[RPBE] H interstitial at the coincidence-site-lattice interface between RuAl(110) and O-terminated α-SiO2(0001) (quartz), 1 solute per 1.26 nm², 10:6 surface unit cell match, twist angle 0°, SiO2 strain 1.1% and -1% (remark: not checked against measurements; an idealized interface, with no sites tried inside the SiO2; the partner has distorted; the host has moments that may be an artifact; the interface was relaxed in a higher electronic state): lowest segregation energy relative to an interstitial site in bulk RuAl (negative = favored) = -1.04 eV